Computed values

Formula, Space group, System, Functional, Remark, Result
V3C2F, No. 115, ε_biax = +1.2% in the (001) plane, PET-OMat-S (machine-learned potential), -, strain energy 527.9 meV atom⁻¹; mean in-plane normal stress in the tension-positive convention 4.116 GPa
Ba2ZrTiO6, P4/mmm, "+2% biaxial strain in the (110) plane, other dimensions held", PET-MAD-S 1.6 (machine-learned potential), -, strain energy 12.70 meV atom⁻¹; mean in-plane normal stress in the tension-positive convention 7.021 GPa
Al3In4P3As4, No. 160, ε_biax = -1% in the (0001) plane, GGA-PBE, -, strain energy 2.128 meV atom⁻¹; mean in-plane normal stress in the tension-positive convention -1.353 GPa
Ruddlesden-Popper strontium orthostannate, No. 139, ε_biax = +0.8% in the (110) plane, GGA-PBEsol, -, strain energy 1.192 meV atom⁻¹; mean in-plane normal stress in the tension-positive convention 1.781 GPa
Al2GaInO6, No. 146, ε_biax = -1% in the (0001) plane, GGA-PBE, -, strain energy 3.064 meV atom⁻¹; mean in-plane normal stress in the tension-positive convention -4.587 GPa
Al2InGa2N5, No. 160, ε_biax = -2% in the (0001) plane, GGA-PBE, -, strain energy 14.07 meV atom⁻¹; mean in-plane normal stress in the tension-positive convention -11.74 GPa
CoPd, No. 164, ε_biax = -1% in the (0001) plane, SevenNet-0 (machine-learned potential), not the ground state, strain energy 2.924 meV atom⁻¹; mean in-plane normal stress in the tension-positive convention -3.566 GPa
CoFe2Mn, No. 12, [100] axis strained uniaxially by -2.4%, MEAM (force field), -, "strain energy 4.911 meV atom⁻¹; uniaxial stress (+ tensile, − compressive) -5.484 GPa"
Ti4C3, R3m, -2% uniaxial strain along [0001], MACE-MPA-0 (machine-learned potential), -, "strain energy 3.892 meV atom⁻¹; uniaxial stress (+ tensile, − compressive) -5.275 GPa"
hexagonal-diamond germanium, -, "ε_biax = +2.4% in the (0001) plane, all other strains zero", GFN1-xTB (tight binding), -, strain energy 13.53 meV atom⁻¹; mean in-plane normal stress in the tension-positive convention 3.496 GPa
NbTaNa2O6, No. 148, [0001] axis strained uniaxially by -2%, LDA, -, "strain energy 3.102 meV atom⁻¹; uniaxial stress (+ tensile, − compressive) -4.321 GPa"
Ge3Si, No. 31, "ε = +1.5% along [001], all other strain components zero", LDA, -, "strain energy 2.439 meV atom⁻¹; uniaxial stress (+ tensile, − compressive) 2.393 GPa"
HgCdS2, No. 156, "ε = +2% along [11-20], all other strain components zero", LDA, -, "strain energy 2.811 meV atom⁻¹; uniaxial stress (+ tensile, − compressive) 1.825 GPa"
herzenbergite (tin monosulfide), -, ε_biax = -3% in the (100) plane, rev-vdW-DF2, -, strain energy 13.64 meV atom⁻¹; mean in-plane normal stress in the tension-positive convention -3.084 GPa
cubic cadmium telluride, -, ε_biax = +0.75% in the (001) plane, LDA, -, strain energy 0.510 meV atom⁻¹; mean in-plane normal stress in the tension-positive convention 0.323 GPa
Mo2WAl, No. 10, ε_biax = -0.8% in the (100) plane, PET-OMat-S (machine-learned potential), -, strain energy 2.402 meV atom⁻¹; mean in-plane normal stress in the tension-positive convention -3.145 GPa
WNbZr2C4, No. 12, "ε = +2.4% along [100], all other strain components zero", PET-OMat-S (machine-learned potential), -, "strain energy 9.827 meV atom⁻¹; uniaxial stress (+ tensile, − compressive) 10.95 GPa"
MoW6, No. 148, "ε_biax = +4.5% in the (0001) plane, all other strains zero", GFN1-xTB (tight binding), -, strain energy 103.4 meV atom⁻¹; mean in-plane normal stress in the tension-positive convention 17.88 GPa
TiSSe, -, "2D form, biaxially strained in plane by +1%", PET-OMat-S (machine-learned potential), -, strain energy 1.574 meV atom⁻¹; avg. in-plane σ2D (tension > 0) 0.706 N/m
FeMnGe, No. 194, ε_biax = +1% in the (0001) plane, CHGNet 0.3.0 (machine-learned potential), -, strain energy 2.330 meV atom⁻¹; mean in-plane normal stress in the tension-positive convention 2.953 GPa
ScY3O6, No. 146, ε_biax = -0.5% in the (10-10) plane, LDA, -, strain energy 0.481 meV atom⁻¹; mean in-plane normal stress in the tension-positive convention -1.176 GPa
Si2GeP4, No. 11, [001] axis strained uniaxially by +4.5%, GGA-PBE, -, "strain energy 6.214 meV atom⁻¹; uniaxial stress (+ tensile, − compressive) 1.851 GPa"
PbSi3C2Ge2, No. 35, [001] axis strained uniaxially by -3%, PET-MAD-S 1.6 (machine-learned potential), -, "strain energy 4.795 meV atom⁻¹; uniaxial stress (+ tensile, − compressive) -3.064 GPa"
Sn2KRbO3, No. 166, ε_biax = +0.5% in the (0001) plane, GGA-PBE, -, strain energy 0.339 meV atom⁻¹; mean in-plane normal stress in the tension-positive convention 0.448 GPa
TiSiC2, P3m1, +0.8% biaxial strain in the (0001) plane, GGA-PBEsol, -, strain energy 1.454 meV atom⁻¹; mean in-plane normal stress in the tension-positive convention 2.734 GPa
SnGe7Si4, No. 8, "ε_biax = -2.25% in the (010) plane, all other strains zero", GGA-PBE, doubtful, strain energy 13.48 meV atom⁻¹
VMg14Na, No. 187, ε_biax = +1.6% in the (0001) plane, MACE-MPA-0 (machine-learned potential), -, strain energy 2.569 meV atom⁻¹; mean in-plane normal stress in the tension-positive convention 1.086 GPa
GaInN2, No. 115, [001] axis strained uniaxially by +3%, GFN1-xTB (tight binding), -, "strain energy 2.855 meV atom⁻¹; uniaxial stress (+ tensile, − compressive) 2.102 GPa"
WMo, Pmmm, -3% biaxial strain in the (100) plane, EAM (force field), -, strain energy 47.68 meV atom⁻¹; mean in-plane normal stress in the tension-positive convention -15.94 GPa
NbTi3O8, No. 10, "ε_biax = +3% in the (100) plane, all other strains zero", SevenNet-l3i5 (machine-learned potential), -, strain energy 25.46 meV atom⁻¹; mean in-plane normal stress in the tension-positive convention 11.23 GPa
rutile TiO2, P42/mnm, +1.5% shear strain between [100] and [001], MACE-MPA-0 (machine-learned potential), -, strain energy 0.818 meV atom⁻¹; σ_shear 1.634 GPa
Hf6S10TeSe, -, "2D form, biaxially strained in plane by +1%", PET-OMat-S (machine-learned potential), -, strain energy 2.167 meV atom⁻¹; avg. in-plane σ2D (tension > 0) 0.870 N/m